Simulation summary

CoAl4 (I4/mmm) | PBEsol | elastic constant C33: 150.2 GPa | elastic constant C44: 50.60 GPa | Poisson's ratio (Hill average): 0.291 | longitudinal speed of sound in a polycrystal: 6.755 km/s | transverse speed of sound in a polycrystal: 3.664 km/s | elastic Debye temperature: 501.9 K
Ga3AlAsSb3 (P3m1) | HSE12s | elastic constant C33: 132.2 GPa | elastic constant C44: 30.17 GPa | Poisson's ratio (Hill average): 0.241 | Vickers hardness (empirical estimate): 5.510 GPa | longitudinal speed of sound in a polycrystal: 4.576 km/s | transverse speed of sound in a polycrystal: 2.673 km/s
Pt4AuCu (P4/mmm) | PBEsol | elastic constant C33: 282.1 GPa | elastic constant C44: 71.96 GPa | Drude plasma energy (mean over directions): 6.210 eV | Drude plasma energy (in the basal plane): 6.660 eV | Drude plasma energy (along c): 5.193 eV | resistivity times mean free path, ρλ (mean over directions): 6.044 10⁻¹⁶ Ω m²
W2Zr2S7Se (P3m1) | rVV10 | elastic constant C33: 52.97 GPa | elastic constant C44: 6.93 GPa | Poisson's ratio (Hill average): 0.312
CaBi2O6 (P-31m) | PBEsol | elastic constant C33: 85.51 GPa | elastic constant C44: 38.89 GPa | Poisson's ratio (Hill average): 0.297 | longitudinal speed of sound in a polycrystal: 4.494 km/s | transverse speed of sound in a polycrystal: 2.413 km/s | elastic Debye temperature: 327.4 K
CoPt (P4/nmm) | r2SCAN | elastic constant C33: 203.8 GPa | elastic constant C44: 119.6 GPa | largest spin moment on one atom: 2.091 μB [lab value: CoPt (CuAuI type, P4/mmm): ordered moment 1.6 μB (for Co, ordered)]
Y6Pd2LiZn3 (I4mm) | PBEsol | elastic constant C33: 98.61 GPa | elastic constant C44: 37.90 GPa | Poisson's ratio (Hill average): 0.282 | longitudinal speed of sound in a polycrystal: 4.359 km/s | transverse speed of sound in a polycrystal: 2.404 km/s | elastic Debye temperature: 285.9 K
YRu2GeSi (I4mm) | PBEsol | elastic constant C33: 229.7 GPa | elastic constant C44: 67.22 GPa | Drude plasma energy (mean over directions): 4.475 eV | Drude plasma energy (in the basal plane): 3.913 eV | Drude plasma energy (along c): 5.427 eV | resistivity times mean free path, ρλ (mean over directions): 13.14 10⁻¹⁶ Ω m²
In3BP4 (P-4m2) | PBEsol | elastic constant C33: 134.3 GPa | elastic constant C44: 45.47 GPa | Poisson's ratio (Hill average): 0.300 | Vickers hardness (empirical estimate): 5.557 GPa | longitudinal speed of sound in a polycrystal: 5.258 km/s | transverse speed of sound in a polycrystal: 2.809 km/s
CaO (P63/mmc) | PBEsol | elastic constant C33: 205.0 GPa | elastic constant C44: 61.68 GPa | Poisson's ratio (Hill average): 0.333 [lab value: CaO (rock salt, Fm-3m): Poisson's ratio 0.218 (single crystal, 298 K, Hill average from single-crystal constants, ultrasonic pulse)]
ZrWS3Te (P3m1) | rVV10 | elastic constant C33: 50.16 GPa | elastic constant C44: 8.26 GPa | Poisson's ratio (Hill average): 0.296
ordered Zr0.5Ti0.5As (P-3m1) | PBEsol | elastic constant C33: 196.8 GPa | elastic constant C44: 36.67 GPa | Poisson's ratio (Hill average): 0.345 | longitudinal speed of sound in a polycrystal: 5.261 km/s | transverse speed of sound in a polycrystal: 2.557 km/s | elastic Debye temperature: 323.8 K
Al3GaS4F4 (P3m1) | rVV10 | elastic constant C33: 37.32 GPa | elastic constant C44: 11.15 GPa | highest zone-centre vibration of the computed cell: 777.7 cm⁻¹ | energy of mixing from GaSF and AlSF in the P3m1 structure: 0.715 meV/atom | Poisson's ratio (Hill average): 0.275
RhCu2Al3 (P-3m1) | PBEsol | elastic constant C33: 309.1 GPa | elastic constant C44: 52.72 GPa | Drude plasma energy (mean over directions): 6.031 eV | Drude plasma energy (in the basal plane): 6.448 eV | Drude plasma energy (along c): 5.094 eV | resistivity times mean free path, ρλ (mean over directions): 12.18 10⁻¹⁶ Ω m²
CuAg (P-3m1) | PBEsol | elastic constant C33: 214.5 GPa | elastic constant C44: 33.80 GPa | Drude plasma energy (mean over directions): 8.585 eV | Drude plasma energy (in the basal plane): 8.555 eV | Drude plasma energy (along c): 8.646 eV | resistivity times mean free path, ρλ (mean over directions): 7.855 10⁻¹⁶ Ω m²
MgPd3Cu2 (P-3m1) | HSE06 | elastic constant C33: 228.4 GPa | elastic constant C44: 42.04 GPa | Poisson's ratio (Hill average): 0.333 | longitudinal speed of sound in a polycrystal: 4.617 km/s | transverse speed of sound in a polycrystal: 2.312 km/s | elastic Debye temperature: 319.6 K
B2NP (R3m) | HSE06 | elastic constant C33: 643.8 GPa | elastic constant C44: 194.7 GPa | Poisson's ratio (Hill average): 0.171 | Vickers hardness (empirical estimate): 29.75 GPa | longitudinal speed of sound in a polycrystal: 12.46 km/s | transverse speed of sound in a polycrystal: 7.848 km/s
Ca2La4Pb2ON (I4/mmm) | PBEsol | elastic constant C33: 105.5 GPa | elastic constant C44: 47.02 GPa | Poisson's ratio (Hill average): 0.251 | longitudinal speed of sound in a polycrystal: 4.113 km/s | transverse speed of sound in a polycrystal: 2.371 km/s | elastic Debye temperature: 269.0 K
YScGe (P4/nmm) | PBEsol | elastic constant C33: 182.1 GPa | elastic constant C44: 50.05 GPa | Drude plasma energy (mean over directions): 2.390 eV | Drude plasma energy (in the basal plane): 2.396 eV | Drude plasma energy (along c): 2.377 eV | resistivity times mean free path, ρλ (mean over directions): 20.54 10⁻¹⁶ Ω m²
HfPd2Zn (P63/mmc) | PBEsol | elastic constant C33: 261.2 GPa | elastic constant C44: 39.01 GPa | Poisson's ratio (Hill average): 0.365 | longitudinal speed of sound in a polycrystal: 4.458 km/s | transverse speed of sound in a polycrystal: 2.052 km/s | elastic Debye temperature: 270.9 K
KSc2FeO6 (R-3) | PBEsol | elastic constant C33: 210.1 GPa | elastic constant C44: 42.18 GPa | largest spin moment on one atom: 2.139 μB | Poisson's ratio (Hill average): 0.285 | longitudinal speed of sound in a polycrystal: 6.909 km/s | transverse speed of sound in a polycrystal: 3.788 km/s
MgHf2B6 (P6/mmm) | HSE06 | elastic constant C33: 445.5 GPa | elastic constant C44: 201.5 GPa | Poisson's ratio (Hill average): 0.133 | longitudinal speed of sound in a polycrystal: 7.816 km/s | transverse speed of sound in a polycrystal: 5.087 km/s | elastic Debye temperature: 777.0 K
In5Ga2P7 (I-4m2) | PBEsol | elastic constant C33: 104.6 GPa | elastic constant C44: 47.30 GPa | Poisson's ratio (Hill average): 0.281 | Vickers hardness (empirical estimate): 5.482 GPa | longitudinal speed of sound in a polycrystal: 5.074 km/s | transverse speed of sound in a polycrystal: 2.799 km/s
Zr2PdAl3 (R-3m) | HSE06 | elastic constant C33: 263.0 GPa | elastic constant C44: 76.29 GPa | Poisson's ratio (Hill average): 0.240 | longitudinal speed of sound in a polycrystal: 6.457 km/s | transverse speed of sound in a polycrystal: 3.775 km/s | elastic Debye temperature: 481.9 K
Ga5P2AsSb2 (I-4m2) | PBEsol | elastic constant C33: 103.0 GPa | elastic constant C44: 48.41 GPa | Poisson's ratio (Hill average): 0.249 | Vickers hardness (empirical estimate): 6.000 GPa | longitudinal speed of sound in a polycrystal: 4.834 km/s | transverse speed of sound in a polycrystal: 2.793 km/s
Nb3SnS8 (P-3m1) | rVV10 | elastic constant C33: 46.08 GPa | elastic constant C44: 12.79 GPa | highest zone-centre vibration of the computed cell: 323.5 cm⁻¹ | Poisson's ratio (Hill average): 0.223
ordered In0.4Al0.6P (I-4m2) | PBE0 | elastic constant C33: 121.3 GPa | elastic constant C44: 56.56 GPa | Poisson's ratio (Hill average): 0.274 | Vickers hardness (empirical estimate): 6.653 GPa | longitudinal speed of sound in a polycrystal: 6.406 km/s | transverse speed of sound in a polycrystal: 3.574 km/s
SrPt2GeAl (I-4m2) | PBEsol | elastic constant C33: 144.2 GPa | elastic constant C44: 40.60 GPa | Drude plasma energy (mean over directions): 5.464 eV | Drude plasma energy (in the basal plane): 6.243 eV | Drude plasma energy (along c): 3.410 eV | resistivity times mean free path, ρλ (mean over directions): 11.68 10⁻¹⁶ Ω m²
CsAg2RhF6 (R-3) | LDA | elastic constant C33: 35.03 GPa | elastic constant C44: 12.83 GPa | Poisson's ratio (Hill average): 0.401 | longitudinal speed of sound in a polycrystal: 3.221 km/s | transverse speed of sound in a polycrystal: 1.308 km/s | elastic Debye temperature: 174.7 K
Rb4SnP2 (R-3m) | PBEsol | elastic constant C33: 13.90 GPa | elastic constant C44: 5.57 GPa | Poisson's ratio (Hill average): 0.281 | longitudinal speed of sound in a polycrystal: 2.518 km/s | transverse speed of sound in a polycrystal: 1.390 km/s | elastic Debye temperature: 134.4 K
Hf2WB2 (P4/mbm) | PBEsol | elastic constant C33: 398.1 GPa | elastic constant C44: 186.6 GPa | Poisson's ratio (Hill average): 0.216 | longitudinal speed of sound in a polycrystal: 5.562 km/s | transverse speed of sound in a polycrystal: 3.347 km/s | elastic Debye temperature: 467.8 K
Cu6Zn2N (P4/mmm) | PBEsol | elastic constant C33: 160.1 GPa | elastic constant C44: 40.40 GPa | Poisson's ratio (Hill average): 0.339 | longitudinal speed of sound in a polycrystal: 5.027 km/s | transverse speed of sound in a polycrystal: 2.481 km/s | elastic Debye temperature: 365.2 K